silver ferricyanide (No. 162) | r²SCAN | mean Ag on-site force constant 133 N/m | mean Fe on-site force constant 518 N/m | mean C on-site force constant 721 N/m | mean N on-site force constant 678 N/m
BaLaSi4N7 (No. 186) | r²SCAN | mean Ba on-site force constant 96 N/m | mean La on-site force constant 222 N/m | mean Si on-site force constant 506 N/m | mean N on-site force constant 336 N/m